Task: estimate the PET-OMat-S (machine-learned potential) result for Ge$_{4}$Pd$_{4}$Pt$_{3}$ (No. 156).
Answer: ΔH$_{f}$ -0.37 eV/atom

Task: estimate the GGA-PBEsol result for BaCa$_{5}$O$_{6}$ (No. 12) (remark: doubtful).
Answer: m$_{e}$* 0.54 m₀

Q: What does GGA-PBEsol give for AgHF2 (P63/mmc) (+1.6% biaxial strain in the (0001) plane)?
A: The calculated E$_{g}$^dir is 1.390 eV.

Q: What does r²SCAN give for Ba$_{3}$Ge$_{3}$Pb$_{2}$SbSr$_{3}$ (No. 5)?
A: The elastic Debye temperature θ$_{D}$ is 193.3 K.

Q: What does PBEsol+DMFT give for CoF$_{6}$Ga (No. 148) (at 5 GPa)?
A: The largest local d moment surviving at long times in the paramagnet is 3.812 μB and the highest instantaneous on-site magnetic moment of the d electrons is 3.834 μB.

Task: estimate the GGA-PBEsol result for LaLuO$_{8}$V$_{2}$ (No. 119) (-0.8% biaxial strain in the (100) plane).
Answer: m$_{e}$* 1.14 m₀

Task: estimate the r2SCAN+rVV10 result for Al$_{4}$InP$_{2}$Sb$_{3}$ (No. 44) (-0.75% uniaxial strain along [001]).
Answer: m$_{e}$* 0.39 m₀

Task: estimate the HSE result for silicon (No. 136).
Answer: calculated E$_{g}$^dir 2.171 eV, median optical excitation energy 4.791 eV and total energy with respect to the P43212 structure -51.43 meV per atom
Measurements on Si (diamond, Fd-3m) find a smallest direct gap of 3.4 eV (approximate).

Task: estimate the GGA-PBEsol result for NiRu$_{8}$ (No. 139).
Answer: volume per atom 13.1 Å3/atom

Q: What does HSE06+D3 give for C2H6Hg2O6Te2 (C2/c) (at 6 GPa)?
A: The m$_{e}$* is 0.66 m₀.

Q: What does MACE-MPA-0 (machine-learned potential) give for Ag10Au2In3Ga (Pmmm)?
A: The ΔH$_{f}$ is -0.06 eV/atom.

Task: estimate the AM05 result for PbGe7 (P-4m2) (remark: doubtful: it includes the strain energy of another functional's geometry).
Answer: ΔH$_{f}$ 0.11 eV/atom

Q: What does optB88-vdW give for TaMo3 (Immm) (+1% uniaxial strain along [001])?
A: The calculated bandgap energy is 0.00 eV.

Task: estimate the PBEsol+DMFT result for La$_{2}$NiO$_{12}$Sr$_{2}$W$_{2}$ (No. 166) (at 5 GPa).
Answer: largest local d moment surviving at long times in the paramagnet 1.807 μB and highest instantaneous on-site magnetic moment of the d electrons 1.867 μB

Task: estimate the DFT-LDA result for La$_{4}$P$_{2}$SbTe (No. 10) (on the lattice of La4SbP2Se).
Answer: calculated bandgap energy 0.00 eV

Q: What does vdW-DF-C09 give for calcium disulfide (No. 205)?
A: The frequency of the lowest Γ-point optical mode (negative values denote imaginary frequencies) is 42.74 cm⁻¹.

Task: estimate the r²SCAN result for CoHf$_{4}$Se$_{8}$ (No. 12).
Answer: volume per atom 22.8 Å3/atom

Task: estimate the vdW-DF-C09 result for Ni4AsN7 (R3) (on the lattice of Pd4AsN7).
Answer: calculated bandgap energy 0.00 eV

Q: What does r2SCAN+D3(BJ) give for Hf$_{2}$S$_{2}$Se$_{4}$Sn (No. 156)?
A: The volume per atom is 24.4 Å3/atom.

Q: What does HSE06+D3(BJ) give for C$_{3}$H$_{5}$Br$_{5}$NNb (No. 33) (on the lattice of C3H5Cl5NNb)?
A: The calculated bandgap energy is 2.62 eV.

Q: What does DFT-LDA give for CsInCuSe2 (Cmme)?
A: The calculated bandgap energy is 0.00 eV.

Q: What does HISS give for Au$_{2}$GaPb$_{2}$ (No. 36)?
A: The N(E) within ~0.2 eV of E$_{F}$ is 0.237 states/eV per atom.

Task: estimate the SOGGA result for Ir$_{2}$Ru$_{3}$Sc$_{6}$ (No. 71).
Answer: volume per atom 17.2 Å3/atom

Task: estimate the HSE result for Co$_{2}$Ga$_{4}$IrNi (No. 166).
Answer: total magnetic moment per atom 0.35 Bohr magnetons per atom